Simulation summary

Sr2AgZn3Ge4 in P-4m2; r2SCAN; Fermi-level DOS projected onto Sr 4d orbitals (per eV per Sr atom): 0.25; Fermi-level DOS projected onto Ag 4d orbitals (per eV per Ag atom): 0.10; Fermi-level DOS projected onto Zn 3d orbitals (per eV per Zn atom): 0.016; Fermi-level DOS projected onto Ge 4s orbitals (per eV per Ge atom): 0.029; Fermi-level DOS projected onto Ge 4p orbitals (per eV per Ge atom): 0.46
Al5FeZr in P4/mmm; r2SCAN; volume: 16.2 A^3/atom
Nb2AgSe2S4 in C2/m; r²SCAN+rVV10; CIELAB lightness L*: 67; a* value: 1; b*: 1; chroma C*: 1
RhAg7F12 in R-3; HSE06; theoretical E_gap: 0.00 eV